Meep, on r2SCAN gives TiMo3N4 (space group Fmm2) an extinction ratio of the wire-grid polariser at a wavelength of 365 nm of 51.7 dB and a transmittance of the wire-grid polariser at a wavelength of 365 nm of 58 %. Meep, on PBEsol predicts that hexagonal C<sub>3</sub>ReW<sub>2</sub> (space group P-62c) (gap: HSE06, wavelength: 365, period: 100, width: 30, height: 150) has an extinction ratio of the wire-grid polariser at a wavelength of 365 nm of 54.8 dB and a transmittance of the wire-grid polariser at a wavelength of 365 nm of 59 %. an index that was given by hand gives cubic BiCoTi (space group F-43m) (gap: HSE06, wavelength: 365, period: 100, width: 30, height: 150) (remark: with an index that was given by hand) an extinction ratio of the wire-grid polariser at a wavelength of 365 nm of 58.9 dB, a transmittance of the wire-grid polariser at a wavelength of 365 nm of 59 %, a film RI at 365 nm of 3.93 and a 365 nm k value of the film of 2.54. Meep, on r2SCAN gives tetragonal CTi<sub>2</sub> (space group P4<sub>2</sub>/mnm) an extinction ratio of the wire-grid polariser at a wavelength of 365 nm of 28.5 dB and a transmittance of the wire-grid polariser at a wavelength of 365 nm of 65 %.